Simulation summary

fluorinated beta-Ga2O3(010), 11.6 F/nm², ligand transfer F* + TiCl4 → Cl* + TiFCl3, which hands Cl to a top Ga atom (originally bonded to 3 F and 2 O; already with 1 Cl in place of as many F), 1.37 nm² cell | r2SCAN+rVV10 (remark: not checked against measurements; the ligand ends on another atom; the surface is metastable, as it has a lower form) | reaction energy from the most stable bound state found to the separated products: 1.49 eV
clean rutile TiO2(110) slab, ordered monolayer of the alcohol C8H18O (R-OH → RO* + H*, R = octyl, H* on a surface anion), 2.61 molecules per nm², 1 per cell | rev-vdW-DF2 (remark: this kind of calculation missed its lab check; sensitive to the slab's thickness; such tilts were far too large) | chain tilt θt away from the perpendicular to the surface: 64 degrees
amorphous oxide with a metal composition of In:Ga:Zn = 4:1:1, O atom (bonded to 3 In and 1 Zn at 2.00 to 2.18 Å), defect-free, quenched sample 5 | LAK on r2SCAN geometries (remark: such values missed their lab check; a learned potential made the glass) | C_Q(¹⁷O): 1.41 MHz
pristine (-111) facet of m-HfO2, Cl atom (bonded to Hf of the surface) of reacted NbCl5 (split into Cl4Nb (on Hf and O) and Cl (on Hf)), coverage 0.76 per nm² | r2SCAN+rVV10 (remark: other products may be lower) | d(Cl–Hf_surf): 2.41 Å | height z (z = 0 at the top heavy atom of the adsorbate-free surface): 1.6 Å
monoclinic ZrO2 in P2_1/c, No. 14, vanadium at the Zr position, charge +2, spin 1/2, about C1 symmetry, nucleus: Zr with 7 O at 2.03 to 2.23 Å, 2.22 Å from the atom with the most spin | HSE06 (remark: hardly checked against measurements for such a metal; a lower, rearranged state exists; the isotropic part lacks core polarization) | axial hyperfine parameter b of ⁹¹Zr (defined by A∥ = a + 2b): -0.48 MHz
aqueous reaction of HF with SiF3–N(SiH3)2 (a molecular model of silicon nitride) to cleave the Si–N linkage, 1 further explicit water, etchant at 1 mol/L, associative path | PBE0-D3(BJ)/SMD//B3LYP-D4 (remark: this method missed its lab check; ωB97M-V's Si-N barriers are far below those from measured etch rates) | Gibbs free energy of activation ΔG‡ at 25 °C for the greatest climb from the reactants or any previously reached minimum: 66.8 kJ mol⁻¹ | log10 of the Eyring rate constant per bond (s⁻¹) at 25 °C and 1 M etchant: 1.1
amorphous oxide with a metal composition of In:Ga:Zn = 2:1:3, O atom (bonded to 4 Zn at 1.98 to 2.10 Å), defect-free, quenched sample 4 | LAK on r2SCAN geometries (remark: such values missed their lab check; a learned potential made the glass) | C_Q(¹⁷O): -3.16 MHz
orthorhombic (Pca2_1) Hf0.5Zr0.5O2(001) ferroelectric capacitor with Ti-terminated TiN(111) electrodes at zero bias, 8 cation planes thick, ordered alloy, rock-salt TiN strained to fit the film, abrupt single-domain model, polarization counted from cubic fluorite, with 1/2 O removed for each outermost cation at its top interface, polarized toward the top interface | r2SCAN+rVV10 (remark: the same calculation in HSE06 missed its lab check; the film became distorted at an interface) | electron barrier height for polarization directed away from the interface: 0.98 eV | electron barrier height for polarization directed toward the interface: 0.45 eV
zircon-type ZrSiO4, V_O-La_Zr complex, charge -1, atom: Zr with 7 O at 2.09 to 2.28 Å, 2.3 Å from the defect | r2SCAN (remark: the vacancy's electrons may be shared out unevenly) | ground-state Bader charge of Zr: 2.63 e | defect-induced change in the Bader charge on zirconium: -0.12 e
OsAl in Pm-3m, No. 221, Au diffusing by the vacancy mechanism, on Al's site, paired with a vacancy of Al | optB86b-vdW on r2SCAN geometries (remark: not checked against measurements; a lower, disordered structure isn't counted; in the lowest pair an atom of Os has filled the Al vacancy and left its own site empty) | solute–vacancy binding energy (positive = attractive): 0.62 eV
TaC in Fm-3m, interstitial Br, most stable site, Br takes a site of C and pushes that atom out, Br next to 6 C and 6 Ta, host C displaced off the lattice sites, Br taken from HBr with release of H2 | RPBE on rescaled r2SCAN geometries (remark: not checked against measurements; the small cell strains the interstitial, raising its energy) | E_sol (no ZPE): 11.13 eV | heat of solution with the ZPE correction calculated in r2SCAN: 11.15 eV
Ti(0001) whose terrace holds 7.6 F atoms per nm², etch step *TiF3 + *F → TiF4(g) (the Ti is an adatom, and takes F from the terrace), 1.19 nm² cell | r2SCAN+rVV10 (remark: not checked against measurements; r2SCAN+rVV10's magnetism here may be an artefact) | reaction energy to the separated products: 4.45 eV | reaction energy with the adsorbed products as the final state: 0.47 eV | ΔE_des of the gaseous product: 3.98 eV
C in Fd-3m, Sn on C's site next to a vacancy of C, charge -1, spin 1/2, about C2h symmetry, nucleus: C with 4 C at 1.51 to 1.55 Å, 1.51 Å from the atom with the most spin, mean of 4 alike | r2SCAN on HSE06 geometries (remark: in a test radical the isotropic part was over 25% off the all-electron value) | carbon-13 contact hyperfine coupling: -7.58 MHz | b(¹³C) (where A∥ = a + 2b): 0.51 MHz
SiHCl3* → SiHCl2* + Cl* on Si-terminated IrSi(011) (b < a < c) with 7.6 Si nm⁻² preadsorbed, 1.57 nm² cell | RPBE//rev-vdW-DF2 (remark: the saddle is mainly another motion than the bond's breaking; the reactant is unbound in this method, so this means little) | activation energy from the adsorbed reactant: 0.53 eV
a-In-Zn-O (cation ratio In:Zn = 1:2), O atom (neighbours Zn at 1.88 Å (which has 4 O), In at 2.10 Å (5 O), In at 2.13 Å (5 O)), defect-free, quenched sample 4, 1 eV broadening, energy scale calibrated to ZnO's measured peak | LAK with a full core hole on r2SCAN geometries (remark: not checked against measurements; a learned potential made the glass) | O K-edge XAS peak cross-section (1st of 2 peaks): 1.10 Mb | peak absorption cross section at the oxygen K edge (2nd peak out of 2): 0.61 Mb
a-In-Zn-O (cation ratio In:Zn = 2:1), In atom (bonded to 5 O; 2.66 Å from the defect) at interstitial H (charge +1; as a hydroxyl; nearest metals Zn at 2.5 Å, In at 2.6 Å, In at 2.7 Å, In at 3.1 Å and Zn at 3.1 Å) | r2SCAN (remark: not checked against measurements; a learned potential made the glass; includes a lasting rearrangement of the glass; without the cell's charged background, about 0.2 eV higher per unit of positive charge; with the core hole its sign may differ) | initial-state contribution to the In 1s binding energy shift from the average over In atoms in the defect-free film: -0.09 eV | initial-state ΔBE(In 1s) vs. the same atom without the defect: 0.03 eV